First-principles data

Calculations on Mg14VZn (space group P-6m2, hexagonal) with DFT-r2SCAN yield a 11 component of the elastic stiffness tensor in Voigt notation of 79.5 GPa, a 12 component of the elastic stiffness tensor in Voigt notation of 30.2 GPa, a 13 component of the elastic stiffness tensor in Voigt notation of 20.3 GPa, a 33 component of the elastic stiffness tensor in Voigt notation of 93.3 GPa and a 44 component of the elastic stiffness tensor in Voigt notation of 28.2 GPa. With DFT-r2SCAN, we obtain for RbZn2(BO3)Br2 (space group R32, rhombohedral) a 11 component of the elastic stiffness tensor in Voigt notation of 87.4 GPa, a 12 component of the elastic stiffness tensor in Voigt notation of 36.1 GPa, a 13 component of the elastic stiffness tensor in Voigt notation of 21.1 GPa, a 33 component of the elastic stiffness tensor in Voigt notation of 32.5 GPa, a 44 component of the elastic stiffness tensor in Voigt notation of 6.3 GPa and a 14 component of the elastic stiffness tensor in Voigt notation of 3.5 GPa. With DFT-r2SCAN, we obtain for CoTi3S6 (space group P-31c) a 11 component of the elastic stiffness tensor in Voigt notation of 168 GPa, a 12 component of the elastic stiffness tensor in Voigt notation of 32.5 GPa, a 13 component of the elastic stiffness tensor in Voigt notation of 31.5 GPa, a 33 component of the elastic stiffness tensor in Voigt notation of 118 GPa, a 44 component of the elastic stiffness tensor in Voigt notation of 46.3 GPa and a 15 component of the elastic stiffness tensor in Voigt notation of 8.0 GPa. With DFT-r2SCAN, we obtain for MgZr3Al (space group Cmcm, orthorhombic) a 11 component of the elastic stiffness tensor in Voigt notation of 132 GPa, a 12 component of the elastic stiffness tensor in Voigt notation of 75.9 GPa, a 13 component of the elastic stiffness tensor in Voigt notation of 52.9 GPa, a 22 component of the elastic stiffness tensor in Voigt notation of 153 GPa, a 23 component of the elastic stiffness tensor in Voigt notation of 28.8 GPa and a 33 component of the elastic stiffness tensor in Voigt notation of 162 GPa.